First-principles data

Task: estimate the r2SCAN+rVV10 result for ordered Cs0.4Li0.6At (space group C2/m).
Answer: computed largest eigenvalue gap in the neighborhood of the Fermi level 3.368 eV and computed energy of the lowest unoccupied state relative to the highest occupied state 3.368 eV

Q: What does HISS+SOC give for a (110)-oriented AuPtTi surface (space group I4mm) (7.1 Å film) (remark: doubtful: it includes the strain energy of another functional's geometry)?
A: The surface energy per unit area is 1.72 J/m2.

Q: What does HSE12s give for a (001)-oriented Ge2O6V surface (space group C2/c) (7.8 Å film)?
A: The maximum site-projected spin moment is 1.658 Bohr magnetons.

Q: What does rVV10 give for BrILa (space group P2_1/m)?
A: The average volume per atom is 37.1 A^3/atom.

Q: What does DFT (PBEsol) give for an indium-on-vanadium substitution in a sheet of HfS6VZr (1 in 4)?
A: The lattice parameter a is 6.101 Å, the z_max − z_min of the atomic positions is 3.036 Å, the mean dopant-site bond length (CN = 6) is 2.621 Å and the areal strain based on area per atom is 2.197 %.

Task: estimate the r2SCAN meta-GGA result for a (110)-oriented Ca2CuLa surface (space group P4mm) (7.6 Å film).
Answer: electron work function 2.84 eV

Task: estimate the DFT (PBEsol) result for Al2GeLa2 (space group Cmcm).
Answer: formation energy per atom -0.64 eV per atom

Task: estimate the DFT (PBEsol) result for a gallium-on-aluminum substitution (next to 11 Al, 2 Cu, 1 Ir and 1 Ru) in Al8Cu2IrRu (space group C222) (1 in 24).
Answer: substitution energy E_sub 0.24 eV

Task: estimate the r2SCAN meta-GGA result for neutral antisite vanadium on the manganese sublattice in MnV4W3 (space group P4/mmm) (32-atom cell).
Answer: electronic density of states near the Fermi level (within about 0.4 eV) 0.769 states/eV per atom

Task: estimate the PET-OMat-S (machine-learned potential) result for ordered Sc0.5In0.25Al0.25N (space group P4mm) (remark: without LO-TO splitting).
Answer: maximum zone-center phonon frequency (no LO-TO splitting) 725 cm^-1

Task: estimate the HSE06 hybrid DFT result for a tin-on-gallium substitution (site 2 of 3) in Ag3AlGa2Se6 (space group I-4) (1 in 4) (remark: doubtful: a missing or small moment may come from starting with too little spin, or none).
Answer: computed largest eigenvalue gap in the neighborhood of the Fermi level 0.897 eV, computed energy of the lowest unoccupied state relative to the highest occupied state 0.000 eV, net spin magnetic moment per cell 0.000 Bohr magnetons and maximum site-projected spin moment 0.000 Bohr magnetons

Q: What does rVV10 give for a freestanding sheet of HSe2V (space group R3m) (3 layers)?
A: The cleavage energy Ecl is 0.48 J/m2.

Task: estimate the r2SCAN meta-GGA result for Ag3AuS4Sn2Te2 (space group P1) (remark: doubtful: it includes the strain energy of another functional's geometry).
Answer: formation energy per atom -0.22 eV per atom

Task: estimate the r2SCAN meta-GGA result for an antimony-on-germanium substitution in C3GeSi4 (space group Amm2) (1 in 4).
Answer: lattice parameter a 3.190 Å, lattice parameter b 6.705 Å, unit-cell edge length c 9.544 Å, mean dopant-site bond length (CN = 4) 2.421 Å and per-atom volume change ΔV/V0 1.252 %

Task: estimate the HSE06 hybrid DFT result for V7Zn (space group R-3m).
Answer: electronic density of states near the Fermi level (within about 0.4 eV) 0.786 states/eV per atom

Q: What does r2SCAN meta-GGA give for Nb6Cr2Sn (space group Imm2) (remark: doubtful: the reference from which the result counts may be unsound)?
A: The formation energy per atom is 0.09 eV per atom.